[WC] alpha-quartz silica (P3221) (remark: doubtful: it includes the strain energy of another functional's geometry): total energy with respect to the C2/c structure = -0.73 meV atom⁻¹